First-principles data

PBEsol+SOC predicts that CeCu2Si2 (I4/mmm) has a density of states within about 0.2 eV of the Fermi energy of 1.601 states/eV per atom.

PET-OMAD-S (machine-learned potential) gives In5Al3As5Sb3 (R3m) an elastic stiffness c44 of 21.49 GPa, a Hill-averaged Poisson ratio of 0.303, an empirically predicted hardness H_V of 3.515 GPa, an aggregate compressional wave velocity V_P of 4.015 km s⁻¹, a transverse elastic wave velocity in the polycrystal of 2.136 km s⁻¹ and a θ_D^el of 233.0 K.

evGW0@r2SCAN gives Ag2CdGeS2Se2 (Fmm2) a calculated direct band gap of 1.094 eV.

SOGGA11 gives SrRuNi3O8 (R-3m) a density of states within about 0.4 eV of the Fermi energy of 0.583 states/eV per atom, a spin polarization near E_F of 24.74 % and a max. atomic spin moment m_s of 1.314 μ_B.